Simulation summary

Formula, Symmetry, System, Theory, Remark, Result
amorphous SiO2 with 4.1 OH per nm², -, "band of the C-C stretch of CH bonded to two C and Hf (mixed with the skeletal bend at Hf bonded to five C, two N and O; the lower in wavenumber of 2 such; one mode per cell) at the reacting site before the step O-H* + O-Hf(C5H5)(NMe2)2* → (O)2Hf(C5H5)(NMe2)* + HNMe2 (earlier: HfCp(NMe2)3 binds at O-H and loses NMe2 as HNMe2), 1.5 nm² cell", PBEsol, "one small patch, and a learned potential made the glass", average length of the bonds undergoing the stretching vibration 1.419 Å
dissociation of adsorbed I2 into 2 I adatoms on the Si-terminated TaSi2(10-12) surface, -, -, harmonic transition-state theory on RPBE//rev-vdW-DF2, the saddle is mainly another motion than the bond's breaking, decadic logarithm of the forward rate coefficient in s⁻¹ at 200 °C 10.5; decadic logarithm of the forward rate coefficient in s⁻¹ at 300 °C 10.8; decadic logarithm of the forward rate coefficient in s⁻¹ at 400 °C 11.0; log10 of the reactive uptake coefficient per gas-surface collision at T = 300 °C -2.4
β-Si3N4(0001) with 6.0 × 10¹⁴ cm⁻² OH and 6.0 × 10¹⁴ cm⁻² NH, -, "reaction O-H* + SiMe3(NMe2) → O-SiMe3* + HNMe2 (SiMe3(NMe2) = (dimethylamino)trimethylsilane), cell footprint 1.50 nm², gas pressure set to 10 Pa", transition-state theory on ωB97M-V//r2SCAN+rVV10, r2SCAN+rVV10 missed its lab check on sticking probabilities; a higher saddle may lie on the way; the saddle covers only part of the step; the slab has a lower form, "log10 of the site-normalized net reaction rate in s⁻¹ at 150 °C, with competing channels neglected 0.4; log10 of the site-normalized net reaction rate in s⁻¹ at 250 °C, with competing channels neglected -0.2; log10 of the site-normalized net reaction rate in s⁻¹ at 350 °C, with competing channels neglected -0.7; log10 of the site-normalized net reaction rate in s⁻¹ at 450 °C, with competing channels neglected -0.9"
a-InGaZnO (In:Ga:Zn = 3:1:1), -, "O atom (bonded to 3 In at 2.06 to 2.14 Å), quenched structure 1, no defects", HSE06 on r2SCAN geometries, such values missed their lab check; a learned potential made the glass, nuclear quadrupole coupling constant C_Q of ¹⁷O 5.42 MHz
clean (110) facet of W, -, "pentakis(dimethylamido)tantalum adsorbed on a full inhibitor layer of (dimethylamino)trimethylsilane (bound by SiMe3(NMe2) → SiC5H14N* + ½ H2; 2.0 per nm²), less one molecule per cell,, supercell area of 1.48 nm²", optB88-vdW//r2SCAN+rVV10, not checked against measurements; its electronic state is in doubt, "energy of molecular adsorption, with negative values meaning bound -1.49 eV"
"H/Ru(0001) (1 ML, fcc hollow)", -, "surface Ru atom (bonded to 4 H and 9 Ru; 0.1 Å above the adsorbate-free surface's top heavy atom) beside intact adsorbed NH, surface coverage 0.99 nm⁻²", r2SCAN on r2SCAN+rVV10 geometries, "at best metastable, as a reacted form is lower; a bond of the surface opens", "atoms-in-molecules (AIM) charge on Ru in the ground state 0.19 e; QTAIM charge of Ru in the presence of the core hole, including the hole's charge -0.16 e"
gas-phase reaction Si2H6 + H2O → SiH2(SiH3)(OH) + H2, -, -, ωB97M-V//PBE0-D3(BJ) in PySCF, not checked against measurements; the barrier from the reactants' complex may be much higher, "ΔH‡ (298 K), one step, relative to separated reactants 149.6 kJ mol⁻¹"
addition channel of the gas-phase WOCl4 + NH3 reaction leading to W(NH2)(OH)Cl4, -, -, ωB97X-D3(BJ), -, d(H–N) of the broken bond in the product 3.77 Å; MBO(H···N) for the cleaved bond in the product 0.00; r(W–N) for the bond formed in the product 1.93 Å; W–N Mayer bond order in the product (new bond) 1.32; r(H–O) for the bond formed in the product 0.97 Å; H–O Mayer bond order in the product (new bond) 0.92
amorphous InGaZnO4 (cooled at 270 K/ps), -, "Zn atom (with a share of the trapped electrons; neighbours O at 1.95, 1.97 and 2.01 Å; nearest metal Ga at 2.56 Å; 1.66 Å from the defect) at an O vacancy (charge 0; the missing O was bonded to 1 In, 1 Ga and 2 Zn; nearest metals Zn at 1.7 Å, Zn at 1.7 Å, Ga at 1.7 Å, In at 2.4 Å and In at 3.4 Å)", r2SCAN, such values missed their lab check; a learned potential made the glass; includes a lasting rearrangement of the glass, ⁶⁷Zn quadrupolar coupling constant C_Q -9.9 MHz; asymmetry parameter η of the electric field gradient tensor 0.49
gas-phase dissociation TaCl4(OSiMe3)⁺ (in loosely held pieces) → TaCl3(OSiMe3) + Cl⁺, -, -, ωB97M-V//ωB97X-D3(BJ), not checked against measurements, D(0 K) 7.59 eV
cubic Y2O3, Ia-3, "F on O's site, charge 0, spin 1/2, about C1 symmetry, nucleus: O with 4 Y at 2.21 to 2.29 Å, 4.32 Å from the atom with the most spin", r2SCAN on HSE06 geometries, this charge is never the stable one, nuclear quadrupole coupling constant of ¹⁷O -0.93 MHz; Voronoi atomic spin population ρ 0.063 electrons
the gas-phase ion-pair formation e⁻ + IrOF → IrO⁺ + F⁻ + e⁻, -, -, PBE0-D3(BJ)//ωB97X-D3(BJ), not checked against measurements, thermodynamic energy threshold E_thr at 0 K 11.06 eV
a-HfO2 (6.7 OH/nm²), -, "reaction [C4H9S]* + HfCp2Cl2 → Cl* + [C4H9S]Hf(C5H5)2Cl (HfCp2Cl2 = dichlorobis(cyclopentadienyl)hafnium) at a full inhibitor layer of butanethiol (bound by BuSH + OH* → C4H9S* + H2O; 3.3 per nm²), supercell area of 1.19 nm²", rev-vdW-DF2//r2SCAN+rVV10, not checked against measurements; one patch of a glass that a learned potential made, "final-state energy with products adsorbed, relative to reactants at infinite separation -0.05 eV"
one Bi atom on free-standing pristine monolayer 1H-MoS2, -, -, HSE06+rVV10 on r2SCAN+rVV10 geometries, not checked against measurements; assumes that the spin changes freely, activation energy for penetration of the sheet from the site where it lands 6.92 eV
CF2 adsorption on Si(100)-2×1 with a single H on each atom of every dimer, -, "non-dissociative adsorption, θ = 0.85 nm⁻²", r2SCAN+rVV10, "not checked against measurements; at best metastable, as a reacted form is lower in r2SCAN+rVV10", E_ads (negative for stable adsorption) -0.20 eV
interstitial oxygen in amorphous indium gallium zinc oxide (In:Ga:Zn = 4:1:1), -, "charge state -1, O–Ga bond length 1.99 Å, O–In bond lengths 2.18 and 2.25 Å", r2SCAN, a learned potential made the glass, atoms-in-molecules (AIM) charge on that oxygen atom -0.97 e